First-principles data

Crystal	Symmetry	System	Theory	Result
MgSb2S4	Pbam	(110) surface	r²SCAN+rVV10	surface energy 0.2 J/m²
MnMoTeO<sub>6</sub>	P2<sub>1</sub>2<sub>1</sub>2, no. 18	-	r²SCAN	density 5.09 g/cm³; energy above competing phases 21 meV/atom; cohesive energy 4.90 eV/atom
HfTe	I4<sub>1</sub>md, no. 109	-	r²SCAN	volume 23 Å³ per atom
YNbF6	P21/m	-	r²SCAN	density 4.13 g/cm³; energy above competing phases 44 meV/atom; cohesive energy 5.74 eV/atom
Li3NbO3	P3	-	r²SCAN	volume 9 Å³ per atom
PtGeF<sub>6</sub>	Fm-3m, no. 225	-	HSE	calculated least direct gap 3.27 eV
(10-10) Ni<sub>3</sub>GaSi<sub>2</sub> surface	P6/mmm, no. 191	no spin	r²SCAN	surface energy 1.7 J/m²
Sc<sub>2</sub>ZrFe<sub>3</sub>Ge<sub>3</sub>	Pnma, no. 62	-	GGA-PBEsol	formation energy -0.6 eV per atom